{"formula": "monoclinic Ag2O3SSiZn", "sg": "No. 7", "xc": "r2SCAN", "nearest-neighbor distance averaged over O atoms [Å]": 1.620, "nearest-neighbor distance averaged over S atoms [Å]": 2.201}